DFT results

At the DD-r2SCAN level, the La(Hf)–Cu(i) pair in monoclinic HfO2 (net spin 0 μB at charge 0 and 1 μB at charge -1, in a metastable form at charge 0) (remark: one charge is never the lowest (negative U); such values missed their lab check) shows an E_abs for electron photoemission to the conduction band from q = -1 (vertical) of 2.24 eV.